Calculated properties

At the optPBE-vdW level, Ca substituting for Nb in fergusonite YNbO4 (space group C2/c) (1 in 8) shows a cell spin magnetic moment of 2.999 μB and a largest atomic spin magnetic moment of 0.544 μB.
At the BLYP level, the (010) surface of Ni3Sb2As2 (space group P21/c) (12.7 Å film) shows a DOS near E<sub>F</sub> (about ±0.2 eV) of 0.618 states/eV per atom.
According to DFT-PBEsol, the Sr-Ca-Zn-Ga compound SrCa<sub>2</sub>Zn<sub>2</sub>Ga<sub>7</sub> (space group R-3m) has an incompressibility of 58 GPa.
At the DFT-r2SCAN level, the (100) surface of Ni5Ge (space group Cmmm) (5.3 Å film) shows a γ<sub>surf</sub> of 2.2 J m⁻².